We ran r2SCAN+rVV10 on C14H9CuN6S (P-1) and found that its elastic stiffness constant C44 is 15.3 GPa, its elastic stiffness constant C55 is 7.8 GPa, its elastic stiffness constant C66 is 7.9 GPa, its elastic stiffness constant C14 is -4.0 GPa, its elastic stiffness constant C15 is -7.0 GPa and its elastic stiffness constant C16 is 3.3 GPa. We ran DFT (r2SCAN) on W3FeB4 (Pmm2) and found that its elastic stiffness constant C44 is 205 GPa, its elastic stiffness constant C55 is 199 GPa and its elastic stiffness constant C66 is 252 GPa. When LiAg3O2 (Ibam) is calculated with DFT (r2SCAN), the elastic stiffness constant C44 is 26.1 GPa, the elastic stiffness constant C55 is 10.9 GPa and the elastic stiffness constant C66 is 18.6 GPa. We ran DFT (r2SCAN) on VRh2Al3 (P4/mmm) and found that its elastic stiffness constant C11 is 284 GPa, its elastic stiffness constant C12 is 109 GPa, its elastic stiffness constant C13 is 134 GPa, its elastic stiffness constant C33 is 219 GPa, its elastic stiffness constant C44 is 132 GPa and its elastic stiffness constant C66 is 98.1 GPa. We ran r2SCAN+rVV10 on Sr2ZnSbAs (P21/m) and found that its elastic stiffness constant C11 is 53.2 GPa, its elastic stiffness constant C12 is 21.1 GPa, its elastic stiffness constant C13 is 22.7 GPa, its elastic stiffness constant C22 is 97.1 GPa, its elastic stiffness constant C23 is 22.6 GPa and its elastic stiffness constant C33 is 55.2 GPa. When BaCaZnSe3 (Cmcm) is calculated with r2SCAN+rVV10, the elastic stiffness constant C44 is 0.3 GPa, the elastic stiffness constant C55 is 28.2 GPa and the elastic stiffness constant C66 is 36.1 GPa. We ran DFT (r2SCAN) on LaCoPdGe2 (I-4m2) and found that its elastic stiffness constant C11 is 191 GPa, its elastic stiffness constant C12 is 57.4 GPa, its elastic stiffness constant C13 is 78.4 GPa, its elastic stiffness constant C33 is 164 GPa, its elastic stiffness constant C44 is 71.8 GPa and its elastic stiffness constant C66 is 55.1 GPa. We ran r2SCAN+rVV10 on C3H5N2NaO4S (P21/c) and found that its elastic stiffness constant C46 is 2.7 GPa. When KGe (I41/acd) is calculated with DFT (r2SCAN), the elastic stiffness constant C11 is 29.7 GPa, the elastic stiffness constant C12 is 10.7 GPa, the elastic stiffness constant C13 is 11.3 GPa, the elastic stiffness constant C33 is 33.7 GPa, the elastic stiffness constant C44 is 11.8 GPa and the elastic stiffness constant C66 is 11.6 GPa. We ran DFT (r2SCAN) on Ag2PdF5 (C2/c) and found that its elastic stiffness constant C11 is 72.5 GPa, its elastic stiffness constant C12 is 36.6 GPa, its elastic stiffness constant C13 is 53.0 GPa, its elastic stiffness constant C22 is 91.6 GPa, its elastic stiffness constant C23 is 63.8 GPa and its elastic stiffness constant C33 is 116 GPa. We ran DFT (r2SCAN) on Nb3Al3C (Fd-3m) and found that its elastic stiffness constant C11 is 360 GPa, its elastic stiffness constant C12 is 101 GPa and its elastic stiffness constant C44 is 113 GPa. We ran DFT (r2SCAN) on TiVC2 (R-3m) and found that its elastic stiffness constant C11 is 578 GPa, its elastic stiffness constant C12 is 143 GPa, its elastic stiffness constant C13 is 157 GPa, its elastic stiffness constant C33 is 567 GPa, its elastic stiffness constant C44 is 225 GPa and its elastic stiffness constant C14 is 18.8 GPa. When Pd5Ga3 (Pbam) is calculated with DFT (r2SCAN), the elastic stiffness constant C11 is 219 GPa, the elastic stiffness constant C12 is 106 GPa, the elastic stiffness constant C13 is 141 GPa, the elastic stiffness constant C22 is 239 GPa, the elastic stiffness constant C23 is 145 GPa and the elastic stiffness constant C33 is 226 GPa. When Bi25FeO39 (P1) is calculated with r2SCAN+U, the elastic stiffness constant C11 is 79.8 GPa, the elastic stiffness constant C12 is 28.1 GPa, the elastic stiffness constant C13 is 39.6 GPa, the elastic stiffness constant C22 is 84.9 GPa, the elastic stiffness constant C23 is 26.4 GPa and the elastic stiffness constant C33 is 92.1 GPa. We ran r2SCAN+rVV10 on Cd3PCl3 (P-3m1) and found that its elastic stiffness constant C11 is 60.1 GPa, its elastic stiffness constant C12 is 34.4 GPa, its elastic stiffness constant C13 is 32.0 GPa, its elastic stiffness constant C33 is 58.4 GPa, its elastic stiffness constant C44 is 13.5 GPa and its elastic stiffness constant C14 is -1.4 GPa. We ran r2SCAN+U on Ba3CrTi2O9 (C2/m) and found that its elastic stiffness constant C46 is -16.4 GPa. We ran r2SCAN+U on CuNiPt2O6 (Cmmm) (remark: elastically unstable) and found that its elastic stiffness constant C44 is -21.2 GPa, its elastic stiffness constant C55 is 58.7 GPa and its elastic stiffness constant C66 is 119 GPa. When ZrCuGa (Imm2) is calculated with DFT (r2SCAN), the elastic stiffness constant C44 is 85.2 GPa, the elastic stiffness constant C55 is 90.7 GPa and the elastic stiffness constant C66 is 85.6 GPa. When Sc2FeGe2 (C2/m) is calculated with DFT (r2SCAN), the elastic stiffness constant C46 is 2.7 GPa. When HfTi2Ru (Immm) is calculated with DFT (r2SCAN), the elastic stiffness constant C44 is 83.9 GPa, the elastic stiffness constant C55 is 78.8 GPa and the elastic stiffness constant C66 is 65.2 GPa. When Cu2ZnGeTe2S2 (C2) is calculated with DFT (r2SCAN), the elastic stiffness constant C44 is 40.8 GPa, the elastic stiffness constant C55 is 28.4 GPa, the elastic stiffness constant C66 is 44.4 GPa, the elastic stiffness constant C15 is -11.2 GPa, the elastic stiffness constant C25 is 2.2 GPa and the elastic stiffness constant C35 is 10.9 GPa. When Zr2AsPS2 (Imm2) is calculated with DFT (r2SCAN), the elastic stiffness constant C11 is 180 GPa, the elastic stiffness constant C12 is 68.8 GPa, the elastic stiffness constant C13 is 45.8 GPa, the elastic stiffness constant C22 is 199 GPa, the elastic stiffness constant C23 is 61.3 GPa and the elastic stiffness constant C33 is 314 GPa. When LaCo2B6 (Immm) is calculated with DFT (r2SCAN), the elastic stiffness constant C11 is 416 GPa, the elastic stiffness constant C12 is 163 GPa, the elastic stiffness constant C13 is 72.8 GPa, the elastic stiffness constant C22 is 368 GPa, the elastic stiffness constant C23 is 143 GPa and the elastic stiffness constant C33 is 524 GPa. We ran r2SCAN+rVV10 on 1T-hafnium diselenide (P-3m1) and found that its elastic stiffness constant C11 is 127 GPa, its elastic stiffness constant C12 is 25.0 GPa, its elastic stiffness constant C13 is 8.7 GPa, its elastic stiffness constant C33 is 37.3 GPa, its elastic stiffness constant C44 is 11.2 GPa and its elastic stiffness constant C14 is -3.3 GPa. When Fe2VS3 (P21/m) is calculated with r2SCAN+rVV10, the elastic stiffness constant C44 is 39.9 GPa, the elastic stiffness constant C55 is 29.4 GPa, the elastic stiffness constant C66 is 22.2 GPa, the elastic stiffness constant C15 is 12.1 GPa, the elastic stiffness constant C25 is 11.3 GPa and the elastic stiffness constant C35 is 32.0 GPa. We ran DFT (r2SCAN) on MnNi4Si (C2/m) and found that its elastic stiffness constant C44 is 134 GPa, its elastic stiffness constant C55 is 75.0 GPa, its elastic stiffness constant C66 is 123 GPa, its elastic stiffness constant C15 is 31.9 GPa, its elastic stiffness constant C25 is 5.5 GPa and its elastic stiffness constant C35 is -32.0 GPa. When SbSe (C2/m) is calculated with r2SCAN+rVV10, the elastic stiffness constant C44 is 35.8 GPa, the elastic stiffness constant C55 is 4.8 GPa, the elastic stiffness constant C66 is 6.9 GPa, the elastic stiffness constant C15 is 4.2 GPa, the elastic stiffness constant C25 is -4.4 GPa and the elastic stiffness constant C35 is -6.2 GPa. When C2H8N2O7V2Zn2 (P21) is calculated with r2SCAN+U+rVV10, the elastic stiffness constant C46 is 3.6 GPa. We ran r2SCAN+rVV10 on C7H12O10SZn (Cc) and found that its elastic stiffness constant C11 is 44.0 GPa, its elastic stiffness constant C12 is 23.5 GPa, its elastic stiffness constant C13 is 23.2 GPa, its elastic stiffness constant C22 is 42.2 GPa, its elastic stiffness constant C23 is 28.9 GPa and its elastic stiffness constant C33 is 39.4 GPa. We ran DFT (r2SCAN) on Zn(OH)2 (P212121) and found that its elastic stiffness constant C11 is 58.7 GPa, its elastic stiffness constant C12 is 31.8 GPa, its elastic stiffness constant C13 is 34.6 GPa, its elastic stiffness constant C22 is 73.5 GPa, its elastic stiffness constant C23 is 41.2 GPa and its elastic stiffness constant C33 is 66.4 GPa. When Nb3Au2N (P4132) is calculated with DFT (r2SCAN), the elastic stiffness constant C11 is 351 GPa, the elastic stiffness constant C12 is 169 GPa and the elastic stiffness constant C44 is 101 GPa. We ran DFT (r2SCAN) on Na5SiAs3 (P21/c) and found that its elastic stiffness constant C11 is 56.7 GPa, its elastic stiffness constant C12 is 17.3 GPa, its elastic stiffness constant C13 is 24.1 GPa, its elastic stiffness constant C22 is 46.0 GPa, its elastic stiffness constant C23 is 19.4 GPa and its elastic stiffness constant C33 is 48.1 GPa.